Calculated properties

When Ca3Pt2As4 in C2/m, monoclinic is calculated with r2SCAN meta-GGA, the unscreened plasma energy of free electrons is 3.41 eV, the least unscreened plasma energy over polarisations is 1.83 eV, the lowest plasmon is 15.32 eV, the sunlight absorbed by an opaque piece is 58 %, the daylight through a 10 nm film is 30 % and the width of hyperbolic range is 0.41 eV.
When Ba2Zn3Al in Fmmm, orthorhombic is calculated with r2SCAN meta-GGA, the interband ε2 (3 eV) is 6.1 and the interband ε2 (5 eV) is 5.1.
When TiMoSi4 in C2/m, monoclinic is calculated with r2SCAN meta-GGA, the states at the Fermi level per eV per atom of its element (Ti 3d) is 0.81, the states at the Fermi level per eV per atom of its element (Mo 4d) is 0.34 and the states at the Fermi level per eV per atom of its element (Si 3p) is 0.12.
When PdP2O6 in C2/c, monoclinic is calculated with r2SCAN meta-GGA, the electrons per atom (filled shells, Pd 4d) is 8.5, the band centre from the valence band top (filled shells, Pd 4d) is -1.15 eV, the electrons per atom (filled shells, P 3p) is 1.1, the band centre from the valence band top (filled shells, P 3p) is -6.80 eV, the electrons per atom (filled shells, O 2p) is 4.8 and the band centre from the valence band top (filled shells, O 2p) is -4.40 eV.
When W3MoTe4Se4 in P-6m2 is calculated with r²SCAN+rVV10, the volume is 23.0 Å³/atom.
When Mn5GaS8 in F-43m, cubic is calculated with HSE06 hybrid DFT, the calculated band gap is 0.00 eV.
When NiN2Se2 in C2/m, monoclinic is calculated with r²SCAN+rVV10, the hole mass (along b) is 0.46 m_e and the hole mass (along a) is 0.61 m_e.
We ran r²SCAN+rVV10 on UHSeS in R3m and found that its net moment is 0.25 μB/atom.